Computed values

With HSE12s+SOC, we obtain for HfZrMoTe6 [P3m1] a calculated Eg of 0.00 eV.
With LAK, we obtain for MgBa₂N₆C₆O₆ [R3̄, rhombohedral] (remark: doubtful: it includes the strain energy of another functional's geometry) a ΔHf of -1.41 eV atom⁻¹.
Calculations on AlKSe₂ [C2, monoclinic] with GGA-PBEsol yield a ΔHf of -1.08 eV atom⁻¹.
Calculations on MoSnTe₄ [Cm, monoclinic] with optPBE-vdW yield a ΔHf of -0.03 eV atom⁻¹.
Calculations on LiAg3TiSe4 [P-43m] with GGA-PBEsol yield an average ε∞ of 6.902, a directionally averaged long-wavelength refractive index of 2.627 and a signed birefringence (nε − nω) of 0.000.
Calculations on Cu₅Rh [Cmmm, orthorhombic] (+1.8% shear deformation between [100] and [001]) with PET-MAD-S 1.6 (machine-learned potential) yield a strain energy of 1.056 meV/atom and a τ of 1.630 GPa.
Calculations on Ru₄Ca₂Sr₂SiGe₃ [I4mm, tetragonal] with r²SCAN yield a DOS near EF (about ±0.4 eV) of 0.389 states/eV per atom, a maximum phonon frequency at Γ (simulation cell) of 367.9 1/cm and a mixing energy relative to SrCaRu₂Ge₂ and SrCaRu₂Si₂ in the P4mm structure of -4.131 meV/atom.
Calculations on Zn₂GeSiSb₂As₂ [C2, monoclinic] with SCAN (remark: doubtful: it includes the strain energy of another functional's geometry) yield a mixing energy relative to Zn₂GeSiAs₄ and Zn₂GeSiSb₄ in the I4̄ structure of 33.40 meV/atom.
With MACE-MPA-0 (machine-learned potential), we obtain for Pt₈Mn [I4/mmm, tetragonal] (+6.75% shear deformation between [100] and [001]) (remark: without LO-TO splitting) a highest Γ-point phonon frequency of 217 1/cm.
Calculations on TaRbSCl₄ [C2, monoclinic] (+1% isotropic strain within the (010) plane) with PBEsol+SOC yield a calculated Eg of 2.24 eV.
Calculations on Ni₂IrRu₃ [P3m1, trigonal] with BEEF-vdW yield a ΔHf of 0.05 eV atom⁻¹.
With optB88-vdW, we obtain for Pt₄Nb₃Ta₅ [I4mm, tetragonal] (remark: doubtful: it includes the strain energy of another functional's geometry) a mixing energy relative to Nb₂Pt and Ta₂Pt in the P4/nmm structure of -19.29 meV/atom.
Calculations on SnInSe₃ [P3̄1m, trigonal] with r²SCAN+D3(BJ) (remark: without LO-TO splitting) yield a highest Γ-point phonon frequency of 239 1/cm.
Calculations on Fe₂CaBa₃O₉ [P3̄m1, trigonal] with r²SCAN yield a lowest zone-center optical phonon frequency (negative if imaginary) of -236.9 1/cm.
With GGA-PBEsol, we obtain for LuSF [Cmcm, orthorhombic] a calculated Eg of 2.15 eV.
Calculations on AlGa₂PAs₂ [P3m1, trigonal] (+0.75% isotropic strain within the (0001) plane) with r²SCAN yield a lowest zone-center optical phonon frequency (negative if imaginary) of 61.28 1/cm, an average κL at room temperature of 35.66 W/m·K, a basal-plane (⊥ c) lattice thermal conductivity at room temperature of 39.56 W/m·K, a lattice contribution to the c-axis thermal conductivity at room temperature of 27.85 W/m·K and an average lattice thermal conductivity of the isotopically pure crystal at room temperature of 36.34 W/m·K.
Calculations on L12 Ir₃Ta (2 GPa) with LDA (remark: without LO-TO splitting) yield a highest Γ-point phonon frequency of 184 1/cm.
With HSE06, we obtain for Pt₆Rh₄NdLa [Immm, orthorhombic] (remark: doubtful: it includes the strain energy of another functional's geometry) a mixing energy relative to LaRh₂Pt₃ and NdRh₂Pt₃ in the Cmmm structure of 90.42 meV/atom.
With HISS, we obtain for Al₄GaInN₅As [Cm, monoclinic] (remark: doubtful) a calculated Eg of 0.54 eV.
In experiments on Mg2SiO4 (forsterite, Pnma), the static permittivity is 6.2 (298 K). With r²SCAN, we obtain for Mg2SiO4 [P-3m1] a static dielectric constant κ of 7.5.
Calculations on In₃AlHg₂Y₆ [I4mm, tetragonal] with GGA-PBEsol (remark: without LO-TO splitting) yield a highest Γ-point phonon frequency of 229 1/cm.
With GGA-PBEsol, we obtain for NbPd6Ga [P4/mmm] an intrinsic resistivity at 300 K of 26.0 μΩ cm.
With AM05, we obtain for MnTa₂ [I4/mmm, tetragonal] a lowest zone-center optical phonon frequency (negative if imaginary) of 153.0 1/cm.
Calculations on Zn₃CdSe₂Te₂ [R3m, rhombohedral] (+0.75% strain applied along the [112̄0] axis) with r²SCAN+D3(BJ) yield a volume of 26.7 Å³ per atom.
With r²SCAN+D3(BJ)-ATM, we obtain for calcium stannate (CaSnO₃) [Cmcm, orthorhombic] (+2% strain applied along the [100] axis) (remark: without LO-TO splitting) a highest Γ-point phonon frequency of 699 1/cm.
With r²SCAN+SOC, we obtain for Rh₂RuCuZr₈ [I4/mmm, tetragonal] a volume of 19.2 Å³ per atom.
Calculations on RuFe₂YLa₂Si₆ [C2/m, monoclinic] with WC yield a volume of 17.7 Å³ per atom.
With PET-OMAD-S (machine-learned potential), we obtain for In₂Ti₆O [Fm3̄m, cubic] a volume of 15.6 Å³ per atom.
With r²SCAN, we obtain for CuCsC₂ [P4/mmm, tetragonal] a volume of 28.2 Å³ per atom.
Calculations on Al₃CuRh₂ [P3̄m1, trigonal] with LDA yield a DOS near EF (about ±0.2 eV) of 0.454 states/eV per atom.
Experimentally, unstrained S (orthorhombic, Fddd) has a band gap of 2.6 eV. With DSH, we obtain for sulfur (S) [P3₂21, trigonal] (+0.75% strain applied along the [0001] axis) a calculated Eg of 4.06 eV.
Calculations on BiAlO3 [P4mm] with CAM-B3LYP yield a calculated smallest valence-to-conduction band gap at the same k-point of 6.527 eV.